BaNi2PtO6 (barium nickel platinum oxide) (No. 149) was studied in PBE+U (remark: the magnetic order is undecided), where its largest atomic moment equals 1.63 μB, its magnetisation equals 0.16 T, its size of the spin polarisation at Fermi level equals 100 % and its lead of parallel spins over the best other order equals 2 meV per magnetic atom.
Within r2SCAN, BaFe3GaS7 (P1) is found to have a largest atomic moment of 3.49 μB, a magnetisation of 0.21 T and a lead of parallel spins over the best other order of -365 meV per magnetic atom.
Within r²SCAN+U, VB3O6 (No. 2) is found to have a largest atomic moment of 1.49 μB, a magnetisation of 0.00 T and a lead of parallel spins over the best other order of -101.6 meV per magnetic atom.
Within r²SCAN+U+rVV10, titanium(III) chloride (TiCl3) (No. 12) (remark: the magnetic order is undecided) is found to have a largest atomic moment of 0.85 μB, a magnetisation of 0.12 T and a lead of parallel spins over the best other order of 0.0 meV per magnetic atom.